Calculated properties

Within optB88-vdW, FeCo2Ni5 (Cmmm) (remark: doubtful: it includes the strain energy of another functional's geometry) is found to have a Co3Ni5–Fe3Ni5 mixing energy (Cmmm endmembers as reference) of 3.329 meV/atom.